- Cu₂HfO₅ [#4]: r2SCAN meta-GGA ΔE_f -1.7 eV atom⁻¹
- Li2AgF6 [P21/c]: r2SCAN meta-GGA (remark: the magnetic order is undecided) maximum local moment m_max 0.40 Bohr magnetons, magnetisation μ_0M 0.11 T, energy by which FM order is favored over the best competing order 0.0 meV per magnetic atom
- NaNbO₃ (sodium niobium oxide) [#57]: DD-r2SCANH with spin-orbit coupling DD-r2SCANH minimum direct gap minus fundamental gap 0.00 eV
- CrHfF₆ [#139]: r2SCAN meta-GGA ΔE_f -3.5 eV atom⁻¹